Task: estimate the r2SCAN on HSE06 geometries result for a F dopant on an O site complexed with a La dopant on an Al site in corundum (Al2O3) (charge 0, spin 1/2, about C1 symmetry, nucleus: O with 4 Al at 1.87 to 2.01 Å, 2.01 Å from the atom with the most spin) (remark: this charge is never the stable one; in a test radical the isotropic part was over 25% off the all-electron value).
Answer: isotropic ¹⁷O hyperfine coupling a -46.2 MHz and axial ¹⁷O hyperfine coupling b (A∥ = a + 2b) -4.44 MHz

Q: What does r2SCAN give for interstitial Br in rutile SnO2 [P42/mnm] (in the lowest form on its migration path) (remark: a rival form or path lies close; not checked against measurements)?
A: The relaxation volume (charge +1, Fermi level at the valence band top) is 21.4 Å³ and the relaxation volume (charge +1, Fermi level at the conduction band bottom) is 30.0 Å³.

Q: What does r2SCAN+rVV10 on r2SCAN geometries give for the recoil ejection of HF from the surface of (101) surface of α-cristobalite SiO2 bearing 4.9 single silanols per nm², with 3.7 HF per nm² added (kick to the intact HF along the outward normal, no covalent anchoring, F sitting 0.45 Å lower than the highest atom, cell area 1.63 nm², 0 K) (remark: not checked against measurements)?
A: The frozen-atom removal energy (to take neutral HF far away with every atom frozen) is 1.41 eV.

Q: What does r2SCAN give for an In atom (bonded to 5 O; to 6 O without the defect; 2.49 Å from the defect) at an O vacancy (charge +2; the missing O was bonded to 2 In and 2 Zn; nearest metals Zn at 2.2 Å, In at 2.5 Å, Zn at 2.6 Å, In at 2.6 Å and Zn at 3.3 Å) in In-Zn-O in the amorphous phase (In:Zn at. ratio 1:2) (remark: not checked against measurements; a learned potential made the glass; without the cell's charged background, about 0.2 eV higher per unit of positive charge; with the core hole its sign may differ)?
A: The initial-state In 1s binding-energy shift (relative to its element's mean in the defect-free film) is 0.26 eV and the initial-state In 1s binding-energy shift (relative to the same atom without the defect) is 0.29 eV.